Computed values

| Formula | Case | Theory | Remark | Net Ir growth per cycle (300 °C) [atoms/nm²] | Net Ir growth per cycle (400 °C) [atoms/nm²] |
|---|---|---|---|---|---|
| thermal ALD of Ir on Ir(111) from Ir(C2H4)2Cp, then chd | doses: 10 Pa for 2 s then 100 Pa for 10 s, with 5 s purges, chd: 1,3-cyclohexadiene | a mean-field microkinetic model on r2SCAN+rVV10//rev-vdW-DF2 (worse than guessing on published processes) | this model missed its lab check; the model has no sink for the precursor's carbon, so any that stays limits growth; no growth of Ir, with solid C favoured; that may be false, as this functional puts deposition too far uphill | 0.00 | 0.00 |